Simulation summary

1. Zn$_3$Be$_3$SeTe$_5$ in P3m1, No. 156, substitutional bismuth impurity at the tellurium site (BiTe) (site 5 of 5), on 1 of 15 sublattice sites: PET-OMat-S+D3(BJ) (machine-learned potential) ΔE$_{sub}$ 1.83 eV
2. ZnCd$_2$Mg$_2$Te$_5$ in Cm, No. 8, substitutional antimony impurity at the tellurium site (SbTe) (site 1 of 5), on 1 of 15 sublattice sites: r²SCAN+D3(BJ)-ATM ΔE$_{sub}$ 2.41 eV
3. Al$_8$CuPt$_2$Rh in P422, No. 89, substitutional zinc impurity at the aluminum site (ZnAl), on 1 of 16 sublattice sites: MACE-MPA-0 (machine-learned potential) ΔE$_{sub}$ 0.53 eV
4. InTi$_2$S in R$\bar{3}$m, No. 166, substitutional zirconium impurity at the titanium site (ZrTi), on 1 of 14 sublattice sites: PBEsol ΔE$_{sub}$ -0.19 eV
5. InLa$_2$Si$_2$ in P4/mbm, No. 127, substitutional germanium impurity at the silicon site (GeSi), on 1 of 12 sublattice sites: r²SCAN+SOC (remark: doubtful: it includes the strain energy of another functional's geometry) ΔE$_{sub}$ -0.26 eV
6. Heusler MnCo2Si in Fm-3m, Sb substituting for Si, 1 in 8: PET-OMat-S (machine-learned potential) ΔE$_{sub}$ 1.85 eV
7. Al$_2$HfMg in P4/mmm, No. 123, substitutional copper impurity at the magnesium site (CuMg), on 1 of 8 sublattice sites: r2SCAN ΔE$_{sub}$ -0.35 eV
8. Pd5AuIn3 in P63/mcm, Zn substituting for Pd (14-fold site), 1 in 20: PET-MAD-S 1.6 (machine-learned potential) ΔE$_{sub}$ 0.26 eV
9. Co$_7$Ge$_3$Si in P3m1, No. 156, substitutional copper impurity at the cobalt site (CuCo) (next to 6 Co, 2 Ge and 3 Si), on 1 of 21 sublattice sites: PBEsol ΔE$_{sub}$ 0.54 eV
10. cinnabar CdTe in P3121, Bi substituting for Te, 1 in 12: PBEsol ΔE$_{sub}$ 1.52 eV
11. Ru$_2$B$_3$ in P6$_3$/mmc, No. 194, substitutional gold impurity at the ruthenium site (AuRu), on 1 of 16 sublattice sites: HSE06 ΔE$_{sub}$ 4.57 eV
12. ZnTi$_3$N in Cmcm, No. 63, substitutional phosphorus impurity at the nitrogen site (PN), on 1 of 6 sublattice sites: PBEsol ΔE$_{sub}$ 2.78 eV